{"compound": "Li3Y2ScTe6", "space_group": "C2/m", "method": "r2SCAN+rVV10", "Y 4d orbital occupancy per atom": 1.9, "Sc 3d orbital occupancy per atom": 1.6, "normalized first moment of the occupied Sc 3d projected density of states about the VBM [eV]": -2.11, "Te 5s orbital occupancy per atom": 1.7, "normalized first moment of the occupied Te 5s projected density of states about the VBM [eV]": -10.52, "Te 5p orbital occupancy per atom": 4.8}
{"compound": "Y8ZnIn3", "space_group": "P63mc", "method": "r2SCAN", "Y 4d orbital occupancy per atom": 2.1, "normalized first moment of the occupied Y 4d projected density of states about EF [eV]": -1.45, "Zn 3d orbital occupancy per atom": 9.9, "normalized first moment of the occupied Zn 3d projected density of states about EF [eV]": -7.19, "In 5s orbital occupancy per atom": 1.2, "normalized first moment of the occupied In 5s projected density of states about EF [eV]": -5.80}
{"compound": "Ni5Ta3Sb5", "space_group": "C2", "method": "r2SCAN", "Ta 5d orbital occupancy per atom": 4.1, "normalized first moment of the occupied Ta 5d projected density of states about the VBM [eV]": -2.75, "Ni 3d orbital occupancy per atom": 8.9, "normalized first moment of the occupied Ni 3d projected density of states about the VBM [eV]": -2.40, "Sb 5s orbital occupancy per atom": 1.6, "normalized first moment of the occupied Sb 5s projected density of states about the VBM [eV]": -9.88}
{"compound": "C10H12F6O6", "space_group": "P21/c", "method": "r2SCAN+rVV10", "C 2p orbital occupancy per atom": 2.3, "normalized first moment of the occupied C 2p projected density of states about the VBM [eV]": -4.64, "H 1s orbital occupancy per atom": 0.7, "normalized first moment of the occupied H 1s projected density of states about the VBM [eV]": -4.10, "O 2p orbital occupancy per atom": 4.6, "normalized first moment of the occupied O 2p projected density of states about the VBM [eV]": -2.96}